amorphous phase of InGaZnO4 (3 K/ps quench), O atom (bonded to 1 In, 2 Ga and 1 Zn; 3.58 Å from the defect) at an O vacancy (charge 0; the missing O was bonded to 2 Ga and 1 Zn; nearest metals Zn at 1.4 Å, Ga at 1.6 Å, Ga at 2.6 Å, Ga at 3.2 Å and Zn at 3.5 Å) by LAK on r²SCAN geometries (remark: such values missed their lab check; a learned potential made the glass) -> ¹⁷O QCC (C_Q) 3.52 MHz